Simulation summary

Within rSCAN, P substituting for S (next to 2 Sn and 1 Ti) in TiSn3S8 (R-3m) (1 in 16) (remark: doubtful: it includes the strain energy of another functional's geometry) is found to have a substitution energy of 2.2 eV.
P substituting for Se (site 3 of 3) in WMoSSe3 (P3m1) (under -2% of biaxial strain in the (0001) plane, 1 in 12) was studied in PBE+D3(BJ), where its substitution energy equals 1.1 eV.
Within PET-OMat-S (machine-learned potential), As substituting for Se (next to 3 Hf) in HfTaSe4 (P-3m1) (1 in 16) (remark: doubtful: it includes the strain energy of another functional's geometry) is found to have a substitution energy of 1.9 eV.
Within PET-OMat-S (machine-learned potential), a Ge-on-vanadium substitution in VGaC2 (R3m, No. 160) (1 in 7) is found to have a substitution energy of 1.2 eV.
Within MACE-MPA-0 (machine-learned potential), a Sn-on-Pt substitution (next to 6 Se) in Pt3S2Se4 (P-3m1, No. 164) (1 in 12) (remark: doubtful: it includes the strain energy of another functional's geometry) is found to have a substitution energy of 0.2 eV.
Within r²SCAN+rVV10, a Sb-on-Te substitution in ZrWS2Te2 (P-6m2, No. 187) (1 in 8) (remark: doubtful: it includes the strain energy of another functional's geometry) is found to have a substitution energy of 1.3 eV.
Ge substituting for As in Nb2CAs MAX phase (P63/mmc) (1 in 8) was studied in PBEsol, where its substitution energy equals 0.4 eV.
An Y-on-Sr substitution in Nb3SrO6 (R3m, No. 160) (1 in 7) was studied in PBEsol, where its substitution energy equals -0.5 eV.
Within PBEsol, an As-on-Se substitution in Hg4Te3Se (P-43m, No. 215) (1 in 4) is found to have a substitution energy of 0.8 eV.
A Sb-on-Se substitution in Zn2SeTe (R3m, No. 160) (1 in 7) was studied in PET-OMat-S (machine-learned potential), where its substitution energy equals 1.7 eV.
As substituting for Si (next to 4 Co) in Co2NiSi6 (P-3m1) (1 in 24) was studied in PBE, where its substitution energy equals 1.0 eV.
A Sb-on-Se substitution (next to 1 Hg and 3 Mg) in MgHgSe2 (P63mc, No. 186) (1 in 16) was studied in PBEsol, where its substitution energy equals 2.7 eV.
A Bi-on-Sn substitution in SnTiS3Se (P3m1, No. 156) (1 in 4) was studied in MACE-MPA-0+D3(BJ) (machine-learned potential), where its substitution energy equals 1.3 eV.
Within r²SCAN, Sb substituting for Zn in Mg2ZnO3 (P-3m1) (1 in 6) is found to have a substitution energy of 4.1 eV.
A Se-on-Sb substitution (next to 1 Ga and 3 In) in GaIn2AsSb2 (P3m1, No. 156) (1 in 12) was studied in PBE (remark: doubtful: it includes the strain energy of another functional's geometry), where its substitution energy equals -0.7 eV.
Within PBEsol, a Se-on-I substitution in potassium tetrafluoroiodate (Fmmm, No. 69) (1 in 4) is found to have a substitution energy of 0.1 eV.
Sb substituting for Ge in Si4GeSn3 (Cm) (1 in 4) was studied in LDA (remark: doubtful: it includes the strain energy of another functional's geometry), where its substitution energy equals 0.7 eV.
A Se-on-Te substitution in indium monotelluride-II (1 in 16) was studied in PET-OMAD-S (machine-learned potential), where its substitution energy equals -0.2 eV.
Sc substituting for Ti in TiMoS2Te2 (P3m1) (1 in 4) was studied in r²SCAN (remark: doubtful: it includes the strain energy of another functional's geometry), where its substitution energy equals -0.4 eV.
A P-on-C substitution (next to 3 Ti and 3 Zr) in Ti2ZrC3 (P-3m1, No. 164) (1 in 12) was studied in optB88-vdW (remark: doubtful: it includes the strain energy of another functional's geometry), where its substitution energy equals 0.8 eV.
A Sr-on-Ba substitution in Cu3LaBa2O6 (P4/mmm, No. 123) (1 in 4) was studied in PET-OMat-S (machine-learned potential), where its substitution energy equals 0.0 eV.
Within PBE, a P-on-Te substitution in MoWSe3Te (P3m1, No. 156) (1 in 4) (remark: doubtful: it includes the strain energy of another functional's geometry) is found to have a substitution energy of 0.2 eV.
Within PBE, a Cd-on-In substitution (site 4 of 4) in GaIn2N3 (P3m1, No. 156) (1 in 12) (remark: doubtful: it includes the strain energy of another functional's geometry) is found to have a substitution energy of 2.0 eV.
Br substituting for S (next to 1 Mo and 2 Ta) in TaMo2ReS8 (Pmm2) (1 in 16) was studied in PET-OMAD-S (machine-learned potential) (remark: doubtful: it includes the strain energy of another functional's geometry), where its substitution energy equals 0.1 eV.
Within rSCAN, an O-on-C substitution (next to 5 Ta) in NbTa3C4 (P-6m2, No. 187) (1 in 16) (remark: doubtful: it includes the strain energy of another functional's geometry) is found to have a substitution energy of -1.7 eV.
Within PBEsol, Hg substituting for Tl in ScTlS2 (P63/mmc) (1 in 8) is found to have a substitution energy of 1.2 eV.
Ti substituting for Y in YNi2B2C (I4/mmm) (1 in 5) was studied in PET-OMat-S (machine-learned potential), where its substitution energy equals 1.4 eV.
A Hf-on-Ta substitution in Nb2TaTiC2 (P3m1, No. 156) (1 in 4) was studied in PBEsol, where its substitution energy equals 0.1 eV.
A Ge-on-Sb substitution in B2AsSb (R3m, No. 160) (1 in 7) was studied in r²SCAN (remark: doubtful: it includes the strain energy of another functional's geometry), where its substitution energy equals -0.1 eV.
Within PBEsol, a Se-on-C substitution (site 1 of 2) in Ta6C2N (P312, No. 149) (1 in 6) is found to have a substitution energy of 4.2 eV.
Within AM05, an Al-on-In substitution in InAu2Lu (Fm-3m, No. 225) (1 in 8) (remark: doubtful: it includes the strain energy of another functional's geometry) is found to have a substitution energy of -0.2 eV.
An Al-on-Si substitution in GeSiN2O (Cm, No. 8) (1 in 6) was studied in WC (remark: doubtful: it includes the strain energy of another functional's geometry), where its substitution energy equals 1.6 eV.